| Formula | Symmetry | System | Theory | Result |
|---|---|---|---|---|
| Mg2Pb3S5 | R-3m | -1% uniaxial strain along [1-100] | r2SCAN | volume 22.9 Å³ per atom |
| Hf2 S3 Te1 | P3m1 | - | r²SCAN+D3(BJ) | density of states within about 0.2 eV of the Fermi level 0.199 states/eV per atom |
| As1 Ca1 Ge1 Ru2 | I4mm | -0.5% equibiaxial strain in (100) | r²SCAN-L | volume 18.1 Å³ per atom |
| Ca1 Co1 O8 S2 | C2/m | - | PBEsol | computed band gap 0.36 eV |
| Al8 Co1 Fe1 Mn2 | I4/mmm | - | PET-OMat-S (machine-learned potential) | lowest optical phonon at the zone centre (negative if imaginary) 145.6 cm⁻¹ |
| Ge1 Hg2 Sb4 Sn1 | I-4 | - | SCAN+rVV10 | formation energy 0.05 eV per atom |
| LiAgO | F-43m | - | r2SCAN | density 5.696 g/cm³; mean distance to the nearest neighbour 2.314 Å; mean distance from Li to its 4 nearest neighbours 2.314 Å; mean distance from Ag to its 4 nearest neighbours 2.314 Å |
| HfRuCoP2 | I-4m2 | - | PBEsol | bulk modulus 232 GPa |
| Ag3 Ga2 In1 O6 | C2/m | - | PET-OMAD-S (machine-learned potential) | shear modulus (Hill average) 43.60 GPa; Young's modulus (Hill average) 118.3 GPa; highest zone-centre vibration of the computed cell 628.3 cm⁻¹; energy of mixing from AgInO2 and AgGaO2 in the R-3m structure 12.37 meV/atom; Poisson's ratio (Hill average) 0.356; longitudinal speed of sound in a polycrystal 5.173 km/s |
| Te1 Ti3 | Pm-3m | - | HISS | density of states within about 0.2 eV of the Fermi level 0.772 states/eV per atom |
| Br6 F3 Lu2 Y1 | C2/m | +1% uniaxial deformation along [001], cell otherwise fixed | r²SCAN+D3(BJ) | lowest optical phonon at the zone centre (negative if imaginary) 41.06 cm⁻¹ |
| LaCaAuAg | F-43m | on the lattice of SrCaAuAg | MS0 | density of states within about 0.2 eV of the Fermi level 0.731 states/eV per atom; mean Fermi velocity 4.828 10⁵ m/s |